DFT results

According to PBEsol0, orthorhombic SnSe (Pnma) (-0.8% uniaxial strain parallel to [100]) has a theoretical lowest direct band-gap energy E_dir of 1.885 eV. As measured, unstrained SnSe (orthorhombic, Pnma) has a smallest direct gap of 1.2 eV (300 K). At the DFT-r2SCAN level, LiHg2AlSe4 (I-4) (biaxial ε∥ = +1%, (110) plane) (remark: without LO-TO splitting) shows a highest optical phonon frequency at Γ of 358 cm-1.